Simulation summary

zircon-type ZrSiO4, interstitial titanium (Ti_i) / DFT (r2SCAN) (remark: this charge state isn't settled) / nearest-neighbor Ti-O distance (charge state +1) 2.08 Å / nearest-neighbor Ti-O distance (charge state 0) 2.09 Å